DFT results

Crystal	Symmetry	Case	Functional	Exfoliation energy at the HSE06+MBD-FI level [meV/Å²]
Ge2Te3	C2	scheme: MBD-FI, parts: layers	HSE06+MBD-FI (on r2SCAN's structures)	12.7